LDA predicts that an I dopant on a S site (I_S) in LaCu₂Bi₂S₂O₄ in C2/m, No. 12 (on 1 of 8 sublattice sites) has a density of states N(E) averaged over approximately EF ± 0.4 eV of 0.281 states/eV per atom. HSE06 gives CaPd4P2 in P42/mnm (remark: doubtful: it relaxed to a cell whose proportions differ from the given one's by over 8%) a density of states N(E) averaged over approximately EF ± 0.4 eV of 0.390 states/eV per atom. MS-PBEl gives a neutral Al monovacancy (V_Al) in IrCuAl₂ in Fm-3m, No. 225 (supercell size: 32 atoms) a density of states N(E) averaged over approximately EF ± 0.4 eV of 0.354 states/eV per atom. r2SCAN+rVV10 predicts that a Hf dopant on a Zr site (Hf_Zr) in ZrPdNiSn in F-43m, No. 216 (on 1 of 8 sublattice sites) has a density of states N(E) averaged over approximately EF ± 0.4 eV of 0.469 states/eV per atom. TM gives As substituting for N in Hf2ZrAgN in P2/m (1 in 6) a density of states N(E) averaged over approximately EF ± 0.4 eV of 0.558 states/eV per atom. r2SCAN+rVV10 predicts that a neutral O interstitial (Oᵢ) in CrAu₁₂In₃ in P4/mmm, No. 123 (supercell size: 32 atoms) has a density of states N(E) averaged over approximately EF ± 0.4 eV of 0.329 states/eV per atom, a DOS spin polarization near EF of -0.26 %, a total spin moment ms of the cell of 8.627 Bohr magnetons and a highest spin magnetic moment among all atomic sites of 3.959 Bohr magnetons. PBEsol gives a neutral Cu vacancy in CuTiZrS4 in Imma (28-atom cell) a density of states N(E) averaged over approximately EF ± 0.4 eV of 0.427 states/eV per atom. r2SCAN+rVV10 predicts that neutral antisite Ag on the Cu sublattice (Ag_Cu) (site 2 of 2) in AgCu₂I₄ in I-4, No. 82 (supercell size: 35 atoms) has a density of states N(E) averaged over approximately EF ± 0.4 eV of 0.698 states/eV per atom. PBEsol gives a Se dopant on a Co site (Se_Co) in PtCoO₂ delafossite (on 1 of 7 sublattice sites) a density of states N(E) averaged over approximately EF ± 0.4 eV of 0.468 states/eV per atom. r2SCAN+rVV10 predicts that HfNi4Si2 in P42/mnm has a density of states N(E) averaged over approximately EF ± 0.4 eV of 0.717 states/eV per atom. PBEsol gives a Zn dopant on a Sc site (Zn_Sc) in YScPd in P31m, No. 157 (on 1 of 9 sublattice sites) a density of states N(E) averaged over approximately EF ± 0.4 eV of 1.009 states/eV per atom. HSEsol gives Hf₂RuSi₂ in C2/m, No. 12 a density of states N(E) averaged over approximately EF ± 0.4 eV of 0.327 states/eV per atom. AM05 predicts that a Mo dopant on a Co site (Mo_Co) in Ta₂Co in I4/mcm, No. 140 (on 1 of 8 sublattice sites) has a density of states N(E) averaged over approximately EF ± 0.4 eV of 1.004 states/eV per atom. r²SCAN gives Ag2Sn in P-62m a density of states N(E) averaged over approximately EF ± 0.4 eV of 0.296 states/eV per atom. r2SCAN+SOC predicts that Cu₃AsS₄ in I-42m, No. 121 has a density of states N(E) averaged over approximately EF ± 0.4 eV of 0.181 states/eV per atom. WC gives La3Ir2 in R-3 a density of states N(E) averaged over approximately EF ± 0.4 eV of 0.800 states/eV per atom.